Simulation summary

Compound  Symmetry  System  Functional  Result
monoclinic Ca6S3SeTe2  C2, no. 5  -  r²SCAN  avg. distance from Te to its 6 NNs 3.090 Å; avg. distance from S to its 6 NNs 2.935 Å
hexagonal intermetallic Y6PdBi2  P-62m, no. 189  (10-10) surface, 7.2 Å film  HSE06  work function Φ 3.02 eV